Simulation summary

| crystal | space group | method | remark | ω<sub>max</sub>(Γ) [cm^-1] |
|---|---|---|---|---|
| NbCl<sub>4</sub> | C2/m | r2SCAN+rVV10 | without LO-TO splitting | 392 |